Calculated properties

* RbYbSb (rubidium ytterbium antimonide) in P4/nmm: r2SCAN+rVV10 shifted to the HSE06 gap computed energy difference ΔE (absorption onset minus band gap) 0.07 eV, threshold energy for direct absorption of 10 per micrometer 1.99 eV, 589 nm absorption coefficient due to k-conserving transitions 13 per μm, ideal solar cell efficiency η (thickness L = 0.5 μm, direct absorption) 23.6 %
* Sr2RhSnO6 (strontium rhodium tin oxide) in P2_1/c: r2SCAN shifted to the HSE06 gap computed energy difference ΔE (absorption onset minus band gap) 0.17 eV, threshold energy for direct absorption of 10 per micrometer 1.73 eV, ideal solar cell efficiency η (thickness L = 0.5 μm, direct absorption) 23.8 %
* LiAgAt2 in P3m1: r2SCAN+rVV10 shifted to the HSE06 gap computed energy difference ΔE (absorption onset minus band gap) 0.03 eV, threshold energy for direct absorption of 10 per micrometer 3.46 eV, 589 nm absorption coefficient due to k-conserving transitions 0.00 per μm, ideal solar cell efficiency η (thickness L = 0.5 μm, direct absorption) 15.5 %
* CsK3ZnBi2 intermetallic in P6_3/mmc: r2SCAN+rVV10 shifted to the HSE06 gap computed energy difference ΔE (absorption onset minus band gap) 0.54 eV, threshold energy for direct absorption of 10 per micrometer 1.93 eV, 589 nm absorption coefficient due to k-conserving transitions 16 per μm, ideal solar cell efficiency η (thickness L = 0.5 μm, direct absorption) 19.0 %
* GeNTe in Cm: r2SCAN+rVV10 shifted to the HSE06 gap computed energy difference ΔE (absorption onset minus band gap) 0.80 eV, threshold energy for direct absorption of 10 per micrometer 2.62 eV, 589 nm absorption coefficient due to k-conserving transitions 0.00 per μm, ideal solar cell efficiency η (thickness L = 0.5 μm, direct absorption) 9.4 %
* K2PbSeS in P21/m: r2SCAN+rVV10 shifted to the HSE06 gap computed energy difference ΔE (absorption onset minus band gap) 0.26 eV, threshold energy for direct absorption of 10 per micrometer 2.66 eV, 589 nm absorption coefficient due to k-conserving transitions 4.9 per μm, ideal solar cell efficiency η (thickness L = 0.5 μm, direct absorption) 18.9 %
* Na3CePu2S6 in C2/m: r2SCAN shifted to the HSE06 gap computed energy difference ΔE (absorption onset minus band gap) 0.42 eV, threshold energy for direct absorption of 10 per micrometer 3.85 eV, 589 nm absorption coefficient due to k-conserving transitions 0.00 per μm, ideal solar cell efficiency η (thickness L = 0.5 μm, direct absorption) 7.4 %
* K2YSbSe4 in P2/m: r2SCAN+rVV10 shifted to the HSE06 gap computed energy difference ΔE (absorption onset minus band gap) 0.19 eV, threshold energy for direct absorption of 10 per micrometer 2.77 eV, 589 nm absorption coefficient due to k-conserving transitions 0.72 per μm, ideal solar cell efficiency η (thickness L = 0.5 μm, direct absorption) 17.3 %
* Rb2K3IrO6 (rubidium potassium iridium oxide) in C2/m: r2SCAN shifted to the HSE06 gap computed energy difference ΔE (absorption onset minus band gap) 0.03 eV, threshold energy for direct absorption of 10 per micrometer 1.37 eV, 589 nm absorption coefficient due to k-conserving transitions 0.096 per μm, ideal solar cell efficiency η (thickness L = 0.5 μm, direct absorption) 25.8 %
* Tl3TaSe2S2 in Fmm2: r2SCAN+rVV10 shifted to the HSE06 gap computed energy difference ΔE (absorption onset minus band gap) 0.31 eV, threshold energy for direct absorption of 10 per micrometer 3.08 eV, 589 nm absorption coefficient due to k-conserving transitions 0.00 per μm, ideal solar cell efficiency η (thickness L = 0.5 μm, direct absorption) 7.2 %
* AgCd2GaSe2S2 in Cm: r2SCAN+rVV10 shifted to the HSE06 gap computed energy difference ΔE (absorption onset minus band gap) 0.04 eV, threshold energy for direct absorption of 10 per micrometer 3.20 eV, 589 nm absorption coefficient due to k-conserving transitions 4.4 per μm, ideal solar cell efficiency η (thickness L = 0.5 μm, direct absorption) 28.4 %
* FePaV2O8 in Cm: r2SCAN+U shifted to the HSE06 gap computed energy difference ΔE (absorption onset minus band gap) 0.11 eV, threshold energy for direct absorption of 10 per micrometer 2.42 eV, 589 nm absorption coefficient due to k-conserving transitions 1.3 per μm, ideal solar cell efficiency η (thickness L = 0.5 μm, direct absorption) 15.6 %
* I-phase Cu2MoS4: r2SCAN+rVV10 shifted to the HSE06 gap computed energy difference ΔE (absorption onset minus band gap) 0.38 eV, threshold energy for direct absorption of 10 per micrometer 2.50 eV, 589 nm absorption coefficient due to k-conserving transitions 0.00 per μm, ideal solar cell efficiency η (thickness L = 0.5 μm, direct absorption) 13.4 %
* Bi3InSe6 (bismuth indium selenide) in P2_1/m: r2SCAN+rVV10 shifted to the HSE06 gap computed energy difference ΔE (absorption onset minus band gap) 0.39 eV, threshold energy for direct absorption of 10 per micrometer 2.16 eV, 589 nm absorption coefficient due to k-conserving transitions 7.8 per μm, ideal solar cell efficiency η (thickness L = 0.5 μm, direct absorption) 22.4 %
* Li2Ni3RhO8 (lithium nickel rhodium oxide) in C2/m: r2SCAN+U shifted to the HSE06 gap computed energy difference ΔE (absorption onset minus band gap) 0.01 eV, threshold energy for direct absorption of 10 per micrometer 1.28 eV
* Tl2CuNiF6 (thallium copper nickel fluoride) in P4/mmm: r2SCAN+U shifted to the HSE06 gap computed energy difference ΔE (absorption onset minus band gap) 0.02 eV, threshold energy for direct absorption of 10 per micrometer 3.07 eV, 589 nm absorption coefficient due to k-conserving transitions 0.00 per μm, ideal solar cell efficiency η (thickness L = 0.5 μm, direct absorption) 16.1 %